compound  symmetry  case  theory  calculated energy gap [eV]  observed
TaWN2  Imm2  (001) biaxial strain, ε = +1.5%  LAK  0.00  -
AgP2BiSe6  -  2D sheet  HSE06+D3(BJ)  2.35  -
La3Ni2B2N3  I4/mmm  -  DFT (r2SCAN)  0.00  band gap = 0 eV (a metal, no gap)
LiSnN  P6_3mc  -  PBE+D2  0.95  -